{"formula": "In6Bi", "sg": "R-3", "case": "(11-20) surface, ending in In over In and In", "xc": "r2SCAN", "γ_surf [J/m^2]": 0.36}
{"formula": "monoclinic LiTiF5", "sg": "C2/c", "case": "interstitial lithium, in the growth that favours it most", "xc": "r2SCAN with HSE06 band edges", "remark": "further charges may be stable; Its formation energy is below zero at every Fermi level, so either the crystal takes up this defect in bulk, or a competing phase that would limit it isn't listed", "defect formation energy at the valence band maximum (q = +1) [eV]": -4.63, "defect formation energy at the valence band maximum (q = 0) [eV]": -0.21}